DFT results

According to r²SCAN, Ca6Pd5Zn (Immm) has a reflectance (450 nm) of 52 %, a reflectance (550 nm) of 67 %, a reflectance (633 nm) of 74 % and a reflectance (650 nm) of 75 %.
At the r²SCAN level, Ca3Pd2Pt7 (R-3m) shows a reflectance (450 nm) of 57 %, a reflectance (550 nm) of 65 %, a reflectance (633 nm) of 65 % and a reflectance (650 nm) of 65 %.
According to r²SCAN, CaPd5Au2 (I4/mmm) has a reflectance (450 nm) of 51 %, a reflectance (550 nm) of 52 %, a reflectance (633 nm) of 57 % and a reflectance (650 nm) of 58 %.
According to r²SCAN, Ni2PtSi (Fmmm) has a reflectance (450 nm) of 55 %, a reflectance (550 nm) of 60 %, a reflectance (633 nm) of 63 % and a reflectance (650 nm) of 63 %.
At the r²SCAN level, PdAuSe4 (P2/m) shows a reflectance (450 nm) of 47 %, a reflectance (550 nm) of 46 %, a reflectance (633 nm) of 45 % and a reflectance (650 nm) of 45 %.
At the r²SCAN level, PrP2 (praseodymium diphosphide) (P21/c) shows a reflectance (450 nm) of 41 %, a reflectance (550 nm) of 40 %, a reflectance (633 nm) of 42 % and a reflectance (650 nm) of 42 %.
At the r²SCAN level, ZrTaGa (Ima2) shows a reflectance (450 nm) of 52 %, a reflectance (550 nm) of 51 %, a reflectance (633 nm) of 52 % and a reflectance (650 nm) of 53 %.
At the r²SCAN level, CaRhAl5 (P4/mmm) shows a reflectance (450 nm) of 53 %, a reflectance (550 nm) of 62 %, a reflectance (633 nm) of 63 % and a reflectance (650 nm) of 61 %.